{"formula": "WFe4Ir", "sg": "F-43m", "xc": "DFT (r2SCAN)", "shear modulus [GPa]": 108, "Young's modulus [GPa]": 280, "Poisson ratio": 0.30, "density [g/cm³]": 13.3, "hydrostatic bulk modulus [GPa]": 230, "universal anisotropy index": 0.40}
{"formula": "Ta2NbS6 (tantalum niobium sulfide)", "sg": "C2/m, #12", "xc": "r2SCAN+rVV10", "shear modulus [GPa]": 26.2, "Young's modulus [GPa]": 66.1, "Poisson ratio": 0.26, "density [g/cm³]": 5.96, "hydrostatic bulk modulus [GPa]": 37.3, "universal anisotropy index": 9.0}